With HSE06 ΔSCF, we obtain for an O atom (bonded to 2 Si at 1.61 to 1.63 Å with an angle of 167°; 1.6 Å from the defect's centre; 0.4 Å into the amorphous SiO2 from the interface) at a Si dangling bond (backed by one Ge, one O and one Si) (charge 0; spin moment 1 μB; 0.7 Å into the Si0.5Ge0.5 from the interface) in a stack of SiO2 on Si0.5Ge0.5(001) strained to Si (remark: atoms' shifts narrowly missed their lab check; one small model of the interface; the alloy is an ordered stand-in; the mean of any spin-split line) an O 1s BE shift vs. the same atom without the defect of -0.05 eV.

With HSE06 ΔSCF on r2SCAN geometries, we obtain for an O atom (of a hydroxyl; neighbours In at 2.22 Å (which has 6 O), In at 2.24 Å (6 O), In at 2.65 Å (6 O); H at 0.974 Å; 0.97 Å from the defect) at interstitial H (charge -1; as a hydroxyl; nearest metals Zn at 2.6 Å, In at 2.7 Å, In at 2.8 Å, Zn at 2.9 Å and In at 3.1 Å) in amorphous oxide of In and Zn in the atomic ratio 2:1 (remark: a learned potential made the glass; it may ionize in a larger cell; metals trap two of the electrons, and in HSE06 such forms are almost never as stable as charge +1; without the cell's charged background, about 0.2 eV higher per unit of positive charge) a ΔBE(O 1s) relative to the O mean in the defect-free film of 1.34 eV.

With r2SCAN ΔSCF on HSE06 geometries, we obtain for an O atom (bonded to 2 Si at 1.62 to 1.69 Å with an angle of 140°; 3.4 Å from the defect's centre; 1.0 Å into the amorphous SiO2 from the Si0.75Ge0.25/SiO2 interface at the channel's upper face) at a Si dangling bond (backed by two Si and one Ge) (charge -1; 0.1 Å into the Si0.75Ge0.25 from the Si0.75Ge0.25/SiO2 interface at the channel's upper face) in a stack of HfO₂ with an interfacial layer of SiO₂ on Si₀.₇₅Ge₀.₂₅(001) strained to match silicon (remark: atoms' shifts narrowly missed their lab check; one small model of the interface; the alloy is an ordered stand-in) an O 1s BE shift vs. the same atom without the defect of -0.51 eV.

With HSE06 ΔSCF, we obtain for an O atom (bonded to 1 H at 0.98 Å, 1 Ga at 1.85 Å and 1 In at 2.29 Å; bonded to the added H; 2.0 Å into the amorphous InGaZnO4 from the interface) at an O vacancy with added H (charge +3; 1.2 Å into the amorphous InGaZnO4 from the interface) in a stack of SiO₂ on InGaZnO₄ (both amorphous) (remark: atoms' shifts narrowly missed their lab check; one small model of the interface; includes a wider rearrangement of the stack; atoms move off their sites; the passivant doesn't stay bonded at the defect) an EB − ⟨EB⟩ for O 1s (average taken inside the amorphous InGaZnO₄ without the defect) of 1.84 eV.

Calculations on an O atom (neighbours Zn at 1.94 Å (which has 4 O), In at 2.05 Å (4 O), In at 2.14 Å (5 O); 2.69 Å from the defect) at an O vacancy holding one H (charge +1; as H on metal; the missing O was bonded to 3 In; nearest metals In at 2.0 Å, In at 2.2 Å, In at 2.3 Å, Ga at 3.2 Å and Zn at 3.6 Å) in low-density a-InGaZnO₄ (ρ = 4.75 g/cm³) with r2SCAN ΔSCF (remark: not checked against measurements; a learned potential made the glass; without the cell's charged background, about 0.2 eV higher per unit of positive charge) yield a ΔBE(O 1s) relative to the O mean in the defect-free film of -0.07 eV.

With LAK ΔSCF on r2SCAN geometries, we obtain for the O atom (of those within 4 Å) whose 1s level changes most at interstitial H (charge -1) in amorphous oxide of In and Ga in the atomic ratio 3:1 (remark: not checked against measurements; a learned potential made the glass; without the cell's charged background, about 0.2 eV higher per unit of positive charge; some sites aren't minima in HSE06; some sites include a lasting rearrangement of the glass; most sites probably have a lower form) a mean O 1s core-level binding-energy shift over 16 sites (relative to the O mean in the defect-free film) of -0.40 eV, an O 1s core-level shift (CLS) from the mean O 1s BE of the defect-free film, minimum across 16 sites of -1.03 eV, a XPS binding-energy shift of O 1s from the oxygen average in the defect-free film (highest value among 16 sites) of 0.32 eV, an average O 1s binding energy of the 5 sites bonded to 2 In and 1 Ga minus the average for O in the defect-free film of -0.34 eV, a mean O 1s core-level binding-energy shift over the 3 sites bonded to 3 In (relative to the O mean in the defect-free film) of -0.84 eV and a mean O 1s core-level binding-energy shift over the 4 sites bonded to 4 In (relative to the O mean in the defect-free film) of -0.57 eV.

With r2SCAN ΔSCF, we obtain for an O atom (neighbours Ga at 1.78 Å (which has 4 O), Ga at 1.79 Å (4 O); 2.95 Å from the defect) at an O vacancy holding one H (charge -1; as H on metal; the missing O was bonded to 3 Ga; nearest metals Ga at 1.5 Å, Ga at 1.6 Å, Ga at 2.1 Å, Ga at 2.7 Å and Ga at 3.4 Å) in amorphous oxide with a metal composition of In:Ga:Zn = 1:4:1 (remark: not checked against measurements; a learned potential made the glass; metals trap two of the electrons, and in HSE06 such forms are almost never as stable as charge +1; without the cell's charged background, about 0.2 eV higher per unit of positive charge) a ΔBE(O 1s) relative to the O mean in the defect-free film of -0.71 eV.

Calculations on an O atom (bonded to 2 Si at 1.61 to 1.65 Å with an angle of 149°; 3.4 Å from the defect's centre; 0.6 Å into the amorphous SiO2 from the interface) at a Si dangling bond (backed by three Si, a centre of the Pb family) (charge -1; 0.9 Å into the Si from the interface) in a stack of SiO2 on Si(001) (model 2) with HSE06 ΔSCF (remark: atoms' shifts narrowly missed their lab check; one small model of the interface) yield an O 1s BE shift vs. the same atom without the defect of -0.66 eV.

With RPBE ΔSCF on r2SCAN+rVV10 geometries, we obtain for an O atom (bonded to C, and to 2 Mo of the surface) of intact adsorbed hexafluoroacetylacetone (enol) on bare Mo(110) slab (coverage 0.89 × 10¹⁴ cm⁻²) (remark: not checked against measurements) a core-level O 1s binding-energy shift (relative to O bonded to C in gaseous Hhfac, after adding the adsorbate-free surface's work function) of -2.86 eV.

Calculations on an O atom (bonded to 2 Si at 1.64 Å with an angle of 133°; 2.3 Å from the defect's centre; 0.4 Å into the amorphous SiO2 from the interface) at a regular Si-Si bond (charge 0; 1.4 Å into the Si0.75Ge0.25 from the interface) in a stack of SiO2 on Si0.75Ge0.25(001) strained to Si with PBEsol ΔSCF on HSE06 geometries (remark: atoms' shifts narrowly missed their lab check; one small model of the interface; the alloy is an ordered stand-in; atoms move off their sites) yield an EB − ⟨EB⟩ for O 1s (average taken inside the amorphous SiO₂ without the defect) of -0.95 eV, an initial-state term of the O 1s XPS chemical shift, measured from the mean peak position within the amorphous SiO₂ layer of the model without the defect of 0.12 eV and an O 1s binding energy shift arising from final-state effects, relative to the average line inside the amorphous SiO₂ in the absence of the defect of -1.07 eV.

Calculations on an O atom (neighbours Ga at 1.88 Å (which has 4 O), Zn at 1.95 Å (4 O), Zn at 1.99 Å (4 O)) in amorphous oxide of Ga and Zn in the atomic ratio 1:2 (non-defective cell, melt-quench realization 2) with LAK ΔSCF on r2SCAN geometries (remark: not checked against measurements; a learned potential made the glass) yield a ΔBE(O 1s) relative to the O mean in the defect-free film of -0.57 eV.

With PBEsol ΔSCF on HSE06 geometries, we obtain for an O atom (bonded to 1 Si at 1.62 Å and 2 Hf at 2.20 to 2.22 Å; 2.5 Å from the defect's centre; 0.2 Å into the amorphous HfO2 from the interface) at an O vacancy with added F (charge -1; 1.6 Å into the amorphous HfO2 from the interface) in a stack of HfO₂ on SiO₂ (both amorphous) (remark: atoms' shifts narrowly missed their lab check; one small model of the interface; includes a wider rearrangement of the stack; atoms move off their sites) an EB − ⟨EB⟩ for O 1s (average taken inside the amorphous HfO₂ without the defect) of 0.29 eV, an initial-state term of the O 1s XPS chemical shift, measured from the mean peak position within the amorphous HfO₂ layer of the model without the defect of -0.33 eV and an O 1s binding energy shift arising from final-state effects, relative to the average line inside the amorphous HfO₂ in the absence of the defect of 0.62 eV.

With PBEsol ΔSCF on r2SCAN+rVV10 geometries, we obtain for an O atom (bonded to Mo) of intact adsorbed MoOCl4 on OH-terminated α-quartz SiO₂(0001) with 9.7 OH nm⁻² as geminal silanols (coverage 0.70 × 10¹⁴ cm⁻²) (remark: not checked against measurements; less sure, as electrons probably drifted into a level that the hole pulls down) an O 1s CLS vs. Mo-bonded O in gas-phase MoOCl₄ of -1.06 eV.

With HSE06 ΔSCF on r2SCAN geometries, we obtain for an O atom (of a hydroxyl; neighbours In at 2.27 Å (which has 6 O), In at 2.32 Å (6 O), In at 2.44 Å (5 O); H at 1.004 Å; 1.0 Å from the defect) at interstitial H (charge -1; as a hydroxyl; nearest metals Ga at 2.5 Å, In at 2.5 Å, In at 2.6 Å, In at 2.7 Å and Zn at 2.8 Å) in amorphous oxide with a metal composition of In:Ga:Zn = 1:1:4 (remark: a learned potential made the glass; it may ionize in a larger cell; metals trap two of the electrons, and in HSE06 such forms are almost never as stable as charge +1; includes a lasting rearrangement of the glass; without the cell's charged background, about 0.2 eV higher per unit of positive charge) a ΔBE(O 1s) relative to the O mean in the defect-free film of 0.46 eV.

With HSE06 ΔSCF on r2SCAN geometries, we obtain for a complex of O at an interstitial site and a C interstitial in 4H-CSi in P6₃mc (4H polytype, charge 0, on the C site with 4 Si at 1.88 to 1.90 Å, atom: O with 1 C at 1.48 Å and 2 Si at 1.66 to 1.74 Å, part of the defect) (remark: such values missed their lab check) an O 1s core-level binding energy shift relative to substitutional O on the C site in charge state +2 of -1.00 eV.

Calculations on an O atom (bonded to 1 Ga at 1.88 Å, 1 Zn at 1.99 Å and 1 In at 2.17 Å; 4.3 Å into the amorphous InGa3Zn2O8 from the interface) in a stack of Al₂O₃ on InGa₃Zn₂O₈ (both amorphous) with HSE06 ΔSCF (remark: atoms' shifts narrowly missed their lab check; one small model of the interface) yield an EB − ⟨EB⟩ for O 1s (average taken inside the amorphous InGa₃Zn₂O₈) of -0.45 eV.